First-principles data

Within r2SCAN on r2SCAN+rVV10 geometries, a surface Co atom (bonded to 9 Co, and to Cl and Mo of the adsorbate; 0.1 Å above the adsorbate-free surface's top heavy atom; one of 2 alike) beside intact adsorbed MoOCl4 on pristine cobalt (0001) substrate (surface coverage 1.19 nm⁻²) (remark: at best metastable, as a reacted form is lower) is found to have a Bader charge on Co in the ground state of 0.14 e, a Co Bader charge (core-hole state, incl. hole charge) of 0.01 e, a local spin moment ms(Co) in the ground state of 1.84 μB, a Co local magnetic moment (spin part, with core hole) of 0.48 μB and a difference between the highest and lowest initial-state Co 2p3/2 shifts of like atoms of 0.17 eV.